Simulation summary

amorphous AlOF, ligand transfer F* + SiBr4 → Br* + SiFBr3, which hands Br to a top Al atom (originally bonded to 4 F and 2 O), simulation cell with a 1.39 nm² cross-section parallel to the surface by r²SCAN+rVV10 (remark: one site of one small amorphous model; the starting site has a lower form) → Br-Al distance at the transition state (a bond that the reaction forms) 2.89 Å, Si-F distance at the transition state (a bond that the reaction forms) 1.81 Å, Si-Br distance at the transition state (a bond that the reaction breaks) 2.42 Å, lower bound on the transition state's imaginary frequency 24 cm-1